DFT results

compound & system & functional & remark & result \\
\hline
InGaZnO$_{4}$ (amorphous, low density, 5.53 g/cm³) & O atom (neighbours In at 2.03 Å (which has 6 O), In at 2.04 Å (5 O), In at 2.19 Å (5 O)), melt-quench model no. 4, without defects, 1 eV smearing, energy calibration from the experimental ZnO peak position & LAK with a full core hole on r²SCAN geometries & such values missed their lab check; a learned potential made the glass & O K-edge onset energy (σ = 0.25 Mb) 530.94 eV; intensity-weighted mean energy of the O K-edge absorption (528–548 eV) 538.33 eV; photon energy of the 1st of 5 absorption maxima at the oxygen K edge 532.3 eV; O K-edge NEXAFS peak energy (2nd peak out of 5) 534.2 eV; energy position of peak 3 of 5 in the O K-edge absorption spectrum 536.7 eV; position of the 4th of 5 absorption peaks at the O K edge 539.6 eV \\
gas-phase reaction Rh(cod)Cp → Rh(cyclo[CH2CH2CHCHCH2CHCHCH])Cp + H & cod: 1,5-cyclooctadiene & ωB97M(2)//PBE0-D3(BJ) & not checked against measurements & enthalpy of reaction at 298 K 374.7 kJ mol⁻¹ \\
TiCl$_{4}$/wz-ZnO(10-10) (clean) & coverage 0.75 per nm², reacted: split into TiCl3 (on O and Zn) and Cl (on Zn), 1 Ti-Cl bond opened & ωB97M-V//r²SCAN+rVV10 & not checked against measurements; other products may be lower & adsorption energy of the reacted state relative to the gas-phase molecule (negative if exothermic) -3.62 eV \\
amorphous indium gallium zinc oxide with an atomic ratio of In:Ga:Zn = 4:2:3 & In atom (bonded to 5 O at 2.07 to 2.19 Å), non-defective cell, melt-quench realization 5 & r2SCAN & such values missed their lab check, which had only other elements; a learned potential made the glass & ¹¹⁵In quadrupolar coupling constant C_Q 103 MHz; quadrupolar asymmetry parameter η$_{Q}$ 0.18 \\
SiN(CH$_{3}$)$_{2}$_ads + H_ads → HN(CH$_{3}$)$_{2}$_ads + Si_ads on silicon-terminated PtSi(011) (lattice constants b < a < c) & - & harmonic transition-state theory on r²SCAN+rVV10//rev-vdW-DF2 & the same calculation in rev-vdW-DF2 missed its lab check on barriers; the saddle is only one stage's, and another may be higher; DFT didn't follow the whole path & log10 of the forward rate constant in s⁻¹ at 200 °C, per site at unit coverages -7.1; log10 of the forward rate constant in s⁻¹ at 300 °C, per site at unit coverages -3.3; log10 of the forward rate constant in s⁻¹ at 400 °C, per site at unit coverages -0.7; log10 of the reverse rate coefficient in s⁻¹ per surface site at 300 °C, for unit coverages of the reacting species -0.3 \\
gas-phase dissociation ZnEt(NMe2) → ZnEt + NMe2 & - & CCSD(T)//ωB97X-D3(BJ) & not checked against measurements & energy required to break the bond at T = 0 K 3.13 eV \\
aqueous cleavage of the Ga-O bond of Ga(OH)2(H2O)-OIn(OH)2(H2O) (a cluster model of an oxide of In, Ga, Zn or Sn, such as IGZO or ITO) by HF2⁻ & pathway with the entering group first bound to the metal, at 1 M etchant with 3 more explicit waters & r²SCAN-D4/SMD//B3LYP-D4 & this method missed its lab check; rough, as its top isn't a saddle; the metal has fewer neighbors than in many solids, so may react far more easily than its film; the metal may hold too few waters; ωB97M-V's barriers on metals are below measured ones; forms with a further bridge, which can be much lower, were left out & free energy of activation ΔG$_{act}$ (25 °C, max. rise from reactants or any prior minimum) 22.6 kJ mol⁻¹; decadic logarithm of the Eyring–Polanyi rate per bond in s⁻¹ at 25 °C with etchant at 1 mol dm⁻³ 8.8 \\
sapphire (Al$_{2}$O$_{3}$) & zinc incorporated on the aluminum sublattice, charge +1, spin 1, about C3 symmetry, nucleus: Al with 6 O at 1.84 to 1.98 Å, 1.9 Å from the atom with the most spin, mean of 3 alike & r²SCAN on HSE06 geometries & - & Voronoi spin population of the atom -0.002 electrons \\
Si$_{2}$H$_{6}$ adsorbed on the Ni/Si-terminated (111) surface of NiSi at an acetylacetonate precoverage of 1.9 nm⁻² & 1.54 nm² cell, acac: acetylacetonate & optB88-vdW//rev-vdW-DF2 & the same calculation in rev-vdW-DF2 missed its lab check on clean surfaces & ΔE$_{ads}$ (negative for stable adsorption) -0.59 eV \\
Si dangling bond back-bonded to two Si and one O near the SiO$_{2}$/Si(001) interface & 1.2 Å into the Si from interface 1, total charge 0, reaction: Si• + HCl → Si-Cl + H & r2SCAN & one path at one site in one model; the released atom ends up bonded, not free; an end point may not be fully relaxed; not checked against measurements & total-energy change from separated reactants to separated products 0.19 eV \\
cleavage of the SiI$_{2}$–Br bond in gas-phase SiBrI$_{2}$ & - & B2GP-PLYP-D3(BJ)//ωB97X-D3(BJ) & not checked against measurements & energy required to break the bond at T = 0 K 2.31 eV \\
amorphous In-Ga-Zn oxide (In:Ga:Zn = 3:1:1) & mean spectrum of 8 random O atoms, defect-free, quenched sample 3, 1 eV broadening, energy scale calibrated to ZnO's measured peak & LAK with a full core hole on r²SCAN geometries & not checked against measurements; a learned potential made the glass & O K-edge absorption intensity at the top of peak 1 of 2 (as a cross section) 0.93 Mb; σ$_{peak}$ (O K-edge, 2nd of 2 peaks) 0.74 Mb \\